Calculated properties

compound	space group	system	expt.	functional	remark	result
BaSrCd4P4	C2/m	neutral Cu in an interstitial position, 30-atom cell	-	DFT (PBE)	-	computed largest Eg near the Fermi energy 0.466 eV; computed E_LUMO − E_HOMO 0.000 eV
Cs2Y2Cd2TeSe5	Amm2	-	-	DFT (PBE)	-	orientationally averaged effective hole mass (harmonic average) 0.453 m_e; excess enthalpy over a mechanical mixture of Cmcm CsYCdSe3 and Cmcm CsYCdTe3 9.168 meV per atom
tungsten dioxydifluoride	-	atomically thin sheet	-	DFT-LDA	-	electron affinity (EA) 6.43 eV
Ga2AlSb3	Imm2	(100) surface, 8.7 Å film	-	TPSS	doubtful: it includes the strain energy of another functional's geometry	surface energy 0.48 J m⁻²
TaNb3P3N	Pm	-	-	revTPSS	doubtful: it includes the strain energy of another functional's geometry	excess enthalpy over a mechanical mixture of Pmm2 TaNb3N4 and Pmm2 TaNb3P4 167.4 meV per atom
Mg5S3Se2	Cm	(010) surface, 4.1 Å film	-	DFT (PBE)	-	ionization potential (IP) 6.58 eV
HfZrTiN3	C2	C on the N site (site 2 of 3), 1 in 15	-	MACE-MPA-0 (machine-learned potential)	-	substitution energy 1.35 eV
Zn6S4SeTe	P3m1	Au substituting for Zn (site 3 of 6), 1 in 18	-	DFT (PBEsol)	-	computed largest Eg near the Fermi energy 0.387 eV; computed E_LUMO − E_HOMO 0.000 eV
Mg3CdO4	P-43m	-	-	DFT (PBEsol)	-	⟨ε∞⟩ 3.653; directionally averaged long-wavelength refractive index 1.911; extraordinary minus ordinary refractive index 0.000
BiSbSe3	-	atomically thin sheet	-	DFT (PBE)	-	orientationally averaged effective hole mass (harmonic average) 1.416 m_e
MgSnZn4O6	Cm	-	-	HSE06 hybrid DFT	-	computed electronic band gap 1.49 eV
β-trisilicon tetranitride	-	(0001) surface, 5.8 Å film	Si3N4 (amorphous): electron affinity = 2 eV	DFT (PBE)	-	electron affinity (EA) 3.88 eV